Computed values

[LAK on r2SCAN geometries] a-InZnO (In:Zn = 5:1), In atom (bonded to 5 O at 2.07 to 2.45 Å), quenched sample no. 3, free of defects (remark: such values missed their lab check, which had only other elements; a learned potential made the glass): ¹¹⁵In quadrupole coupling C_Q (eQV_zz/h) = -218 MHz
[r2SCAN+rVV10] 8-cation-layer free-standing (110) slab of α-PbO2-structured GeO2 (Pbcn), indexed with a = 4.3 Å, b = 5.3 Å, c = 4.8 Å, no adsorbates (remark: not checked against measurements; the k-mesh can miss a band edge): electron affinity E_vac − EC (bulk EC, avg. of both faces) = 5.53 eV
[HSE06 on r2SCAN geometries] amorphous In-Ga oxide (In:Ga = 1:2), O atom (bonded to 1 In and 2 Ga; to 2 Ga without the defect; 2.63 Å from the defect) at interstitial H (charge -1; as H on metal; nearest metals Ga at 1.5 Å, Ga at 1.9 Å, Ga at 2.8 Å, In at 3.0 Å and Ga at 3.1 Å) (remark: such values missed their lab check; a learned potential made the glass; usually not the lowest form at this charge; the sign means little, as η is near 1): electric quadrupole coupling constant C_Q of the O-17 nucleus = 5.51 MHz
[r2SCAN+rVV10] 2H-MoTe2 (space group P63/mmc), Cu on Mo's site: nearest-neighbour distance dNN of Cu (neighbour: Te), charge -2 = 2.51 Å, Cu off-site displacement, q = -2 = 1.02 Å
[DFT-r2SCAN] Al_Si substitution at a Si dangling-bond site with two N and one O neighbours, near the Si4O5N2/Si(001) interface, within non-crystalline Si4O5N2, 1.9 Å from interface no. 1 (remark: one site in one model; shallow levels aren't counted): stable defect charge state q from VBM to CBM of Si = 0.00 e
[transition-state theory on RPBE//r2SCAN+rVV10] clean (111) surface of Cu, reaction Me* + H* → CH4 (ligand's removal by adsorbed hydrogen; following CH4 → Me* + H*), 0.88 nm² simulation cell (remark: not checked against measurements): log10 of the rate constant in s⁻¹ at 100 °C = 4.5, log10 of the rate constant in s⁻¹ at 200 °C = 6.4, log10 of the rate constant in s⁻¹ at 300 °C = 7.7, log10 of the rate constant in s⁻¹ at 400 °C = 8.6
[r2SCAN-D4//ωB97X-D3(BJ)] gas-phase reaction SiI(CH3)3 + HI → SiI2(CH3)2 + CH4 (remark: the same calculation in ωB97M-V missed its lab check on activation energies): singlet TS enthalpy relative to isolated reactants (T = 298 K) = 136.6 kJ mol⁻¹
[r2SCAN with HSE06 band edges] Si2CN4 (space group Aea2), interstitial P (remark: a lower state may be missing; such peaks were too low in GaN): vertical emission energy for radiative electron capture by the 0 state = 1.10 eV